DFT results

According to DFT (r2SCAN), Ca2Pd3Zn (space group R-3m) has a ΔE_f of -0.73 eV/atom.
According to DFT (r2SCAN), Li2MnPoO6 (space group Pnn2) has a ΔE_f of -1.59 eV/atom.